First-principles data

crystal; case; functional; average AIM (Bader) charge of Al [e]; average AIM (Bader) charge of Zn [e]; average AIM (Bader) charge of Hf [e]; average AIM (Bader) charge of N [e]
wurtzite AlN alloyed with Zn and Hf at 4.17% and 4.17% of the cation sites, respectively; stress-free, one quasi-random Al44Zn2Hf2N48 cell; r²SCAN+rVV10; 2.50; 1.09; 2.34; -2.43